DFT results

Si(001)-(2×1) with all other surface sites capped by H, reaction SiHCl3(g) → SiHCl2* + Cl* (dissociative adsorption; SiHCl2 goes to the Si atom and Cl to the Sb atom) at the two atoms of one dimer (bare Si and bare Sb), 2.36 nm² simulation cell by HSE06-D3(BJ)//r2SCAN+rVV10 with a ωB97M-V cluster correction (remark: r2SCAN+rVV10 missed its lab check on barriers; a lower path may exist; other bonds change too; the surface rearranged as it relaxed) → activation barrier from the start of the path 1.31 eV, saddle-point energy relative to the separated reactants 0.82 eV, reverse activation barrier E_a(rev) 0.86 eV, overall reaction barrier, maximum energy rise from any state to a subsequent state 1.31 eV
clean (110) surface of tungsten, reaction HfCp2Me2 → Hf(C5H5)2Me* + Me* (HfCp2Me2 = bis(cyclopentadienyl)dimethylhafnium) at a full inhibitor layer of butanal (bound by butanal → C4H7O* + ½ H2; 4.0 per nm²), 1.48 nm² periodic slab model by r2SCAN+rVV10 (remark: other bonds change too; the inhibitors move aside, over an unknown barrier) → reacting Hf-C distance at the transition state 2.83 angstrom, reacting C-W distance at the transition state 2.49 angstrom
an adlayer of NH2 on Si/Ti-terminated C54-TiSi2(131) (axes a < b < c), 1.11 nm² cell by r2SCAN+rVV10//rev-vdW-DF2 (remark: not checked against measurements; the surface itself rearranges) → mean formation energy per adsorbate at 11.8 per nm², against NH₃(g) and H₂(g) -0.54 eV
substitutional defect Rh_W in an unsupported 2H-WS₂ sheet one monolayer thick by dielectric-dependent range-separated hybrid r2SCAN (remark: such values missed their lab check) → E(0/−) - E_VBM 1.93 eV, E_CBM - E(0/−) 1.00 eV, ε(0/-1) − E_vac -4.51 eV, E(−/2−) - E_VBM 3.09 eV, E_CBM - E(−/2−) -0.16 eV, ε(-1/-2) − E_vac -3.34 eV
clean AlN(101̄0) surface after uptake of 8.6 F atoms/nm², removal of one surface atom as AlF3(g), in-plane supercell area: 0.93 nm2 by r2SCAN+rVV10 (remark: not checked against measurements; a rebuilt layer, which a real surface needn't reach; an upper bound) → minimum removal energy over the sites sampled, any ligands coming from the surface 6.86 eV
low-density a-InGaZnO₄ model with ρ = 4.75 g·cm⁻³, Zn atom (bonded to 4 O; 3.01 Å from the defect) at an O vacancy holding two H (charge 0; as two H on metals; the missing O was bonded to 1 In and 3 Zn; nearest metals Zn at 1.9 Å, In at 2.0 Å, Zn at 2.1 Å, Zn at 2.9 Å and Zn at 3.1 Å) by r2SCAN (remark: not checked against measurements; a learned potential made the glass; with the core hole its sign may differ) → initial-state chemical shift of the Zn 1s binding energy from its mean in the defect-free film -0.07 eV, initial-state ΔBE(Zn 1s) vs. the same atom without the defect -0.05 eV
amorphous mixed oxide of indium, gallium and zinc in the atomic proportions 3:1:2, In atom (bonded to 4 O; 3.89 Å from the defect) at interstitial H (charge -1; as a hydroxyl; nearest metals Zn at 2.5 Å, Ga at 2.6 Å, Zn at 2.6 Å, Zn at 2.6 Å and In at 2.7 Å) by HSE06 on r2SCAN geometries (remark: such values missed their lab check, which had only other elements; a learned potential made the glass; it may ionize in a larger cell; metals trap two of the electrons, and in HSE06 such forms are almost never as stable as charge +1; includes a lasting rearrangement of the glass; the sign means little, as η is near 1) → ¹¹⁵In C_Q 299 MHz
4H-carborundum, Sc-H pair (Sc_Si–Hᵢ), 4H polytype, charge -2, Cs symmetry, local vibrational mode: the 3rd highest of 3 by RPBE at r2SCAN's lattice → harmonic mode frequency ω (96-site supercell, Brillouin zone sampled at one point) 1250 cm-1
silicon (100) surface in the 2×1 reconstruction with one hydrogen atom bonded to each dimer atom, S atom (in ClOS; bonded to O and Cl) of reacted SOCl2 (split into ClOS (on Si) and Cl (on Si)), adsorbed at an areal density of 0.85/nm² by r2SCAN ΔSCF on r2SCAN+rVV10 geometries (remark: its lab check passed, but had no case like this; other products may be lower; less sure, as electrons probably drifted into a level that the hole pulls down) → S 2p3/2 core-electron binding energy (CEBE) from the adsorbate-free substrate's vacuum level on a scale anchored to one measured line 169.33 eV
Si₃Ge (P-4m2) containing 1.5×10²¹ C atoms/cm³ in place of 4.17% of the Si atoms, ordered alloy, periodic array of neutral dopants, site beside 4 Si, at the undoped r2SCAN lattice, site symmetry -42m, no spin-orbit coupling by TASK on r2SCAN geometries (remark: not checked against measurements; another form is close in energy, and other methods may prefer it) → ratio of free-carrier concentration in the host bands to dopant concentration 0.00
single Ru adatom on Cu(111) covered by one pseudomorphic Zn layer by RPBE (remark: not checked against measurements; the adatom is metastable, as it's lower once it enters or rearranges the surface; functionals disagree on its spin; the added element's arrangement is assumed) → minimum activation energy for surface diffusion by hopping 0.417 eV
complex of added hydrogen and a trivalent silicon center (back-bonded to three C) near the interface in structural model 2 of SiO₂-covered polar-face 4H-SiC, 0.8 Å inside 4H-SiC from interface 1, SiO₂/4H-SiC on the (0001) Si face by r2SCAN (remark: one site in one model; a lower structure may be missing; the same calculation in HSE06 missed its lab check) → binding energy (positive if bound) relative to interstitial H 7.2 Å into the 4H-SiC (Fermi level at the VBM of 4H-SiC) 1.14 eV, binding energy (positive if bound) relative to interstitial H 7.2 Å into the 4H-SiC (Fermi level at mid-gap of 4H-SiC) 3.71 eV, binding energy (positive if bound) relative to interstitial H 7.2 Å into the 4H-SiC (Fermi level at the CBM of 4H-SiC) 2.64 eV
reactant complex of the gas-phase oxidative addition Ru(C2H5)Cp(CO) + Si2H6 → Ru(C2H5)(SiH3)2Cp(CO), spin multiplicity 1 by r2SCAN-D4//ωB97X-D3(BJ) (remark: not checked against measurements) → relative enthalpy ΔH at 298 K (isolated reactants taken as zero) -104.7 kJ mol⁻¹
t-ZrO₂ (112) slab in vacuum (P42/nmc, 8 cation layers), hkl in the 3.6 × 3.6 × 5.2 Å cell setting, 3 HCl/37 Å² adsorbed on each face by one-shot HSE06 on r2SCAN+rVV10 orbitals and geometries (remark: not checked against measurements; it may have no barrier to the lower form; sensitive to the arrangement of H; only metastable; the k-mesh can miss a band edge) → ionisation energy (mean of both faces) 8.84 eV, χ (mean of both faces) 3.65 eV, computed band gap (counting any surface states) 5.2 eV
isolated neutral Cd–Cd atom pair, lowest-lying state found, rV(r)/(Z_1Z_2) in atomic units by scalar-relativistic r2SCAN (remark: not checked against measurements) → φ(r = 0.35 Å) 0.0933, φ(r = 0.4 Å) 0.0736, φ(r = 0.45 Å) 0.0598, φ(r = 0.5 Å) 0.0495, φ(r = 0.6 Å) 0.0339, φ(r = 0.7 Å) 0.0227
initially bare Ir(111), after adsorbing 3.9 Cl per nm², reaction HCl(g) → Cl(surface) + 1/2 H2(g), 0.76 nm² cell by rev-vdW-DF2//r2SCAN+rVV10 (remark: r2SCAN+rVV10 missed its lab check) → mean differential reaction energy over the range from zero to this coverage -0.85 eV
a 5-layer stack of WSe2 in AbA BcB AbA BcB CbC stacking, sites lettered from the bottom, anions in capitals by r2SCAN+rVV10 → separation of the closest atomic planes of layers 1 and 2 (numbered bottom to top) 3.277 angstrom, separation of the closest atomic planes of layers 2 and 3 (numbered bottom to top) 3.271 angstrom, separation of the closest atomic planes of layers 3 and 4 (numbered bottom to top) 3.271 angstrom, separation of the closest atomic planes of layers 4 and 5 (numbered bottom to top) 3.263 angstrom
S substituting for Al at the Σ5 (310)[001] symmetric tilt grain boundary in L12 Al₃Sc, solute concentration per unit boundary area: 1.89 nm⁻² by r2SCAN + Landauer transport (remark: this method missed its lab check on pure metals' clean boundaries; may not be converged) → impurity-induced excess boundary resistance (resistance × area) 0.48 fΩ m², ASR (area-specific resistance) 2.27 fΩ m², average probability of electron reflection 56.8 %, area-normalized Landauer conductance 0.2498 ×10¹⁵ S/m²
vertical stack of monolayer BN (top) and polar monolayer CuInP₂Se₆ (bottom), √7×√7 on 1×1 cells, rotated by 19°, the polar layer strained to fit, as the polar layer's dipole switches from away from BN to toward it by HSE06-D3(BJ) on r2SCAN+rVV10 geometries (remark: not checked against measurements; probably too large, from the D3 term) → ΔE -2.02 meV Å⁻²
ZrPtGa (P6̄2m, #189), structure optimized with r2SCAN by HSE06 → G/A (ballistic) across (0001) 0.528 ×10¹⁵ S/m², G/A (ballistic) across (101̄0) 0.0576 ×10¹⁵ S/m², G/A (ballistic) across (112̄0) 0.0573 ×10¹⁵ S/m², G/A (ballistic) across (101̄1) 0.456 ×10¹⁵ S/m²
CH₂NH₂* → CH₂NH* + H* on Co/Si-terminated CoSi₂(110) by harmonic transition-state theory on r2SCAN+rVV10//rev-vdW-DF2 (remark: the same calculation in rev-vdW-DF2 missed its lab check on barriers) → 200 °C forward rate constant, log10(k/s⁻¹) 6.0, 300 °C forward rate constant, log10(k/s⁻¹) 7.3, 400 °C forward rate constant, log10(k/s⁻¹) 8.2, common logarithm of the rate constant of the back reaction in s⁻¹ per site, at 300 °C and unit coverages 5.2
H₂O on the (101̄5) surface of ruthenium by rev-vdW-DF2 (remark: this method missed its lab check on binding energies) → harmonic Gibbs free energy of adsorption at 10 Pa and 200 °C 0.22 eV, harmonic Gibbs free energy of adsorption at 10 Pa and 300 °C 0.43 eV, harmonic Gibbs free energy of adsorption at 10 Pa and 400 °C 0.64 eV
interstitial F in amorphous In-Ga oxide (In:Ga = 1:1), at a site where it rests at charge -1 as a fluoride ion, with F bonded to In at 2.16 Å, In at 2.28 Å, Fermi level at the conduction band minimum, against ½F2 by DD-PBE0 (remark: a learned potential made the glass; not checked against measurements; one site in one model) → formation energy in charge state -1 -3.70 eV
antiparallel bilayer of PtSe2 with its upper layer shifted 5/12 of the cell's long diagonal from AbC CbA stacking, under a vertical pressure of 8 GPa, sites lettered from the bottom, anions in capitals, AbC AcB is at 1/3 by r2SCAN+rVV10 (remark: not checked against measurements) → total energy (enthalpy) minus that of the AbC AcB stacking 48.90 meV per unit cell, perpendicular distance between facing atomic planes of neighbouring layers 2.446 angstrom, out-of-plane potential difference (top minus bottom, in vacuum) 107.5 mV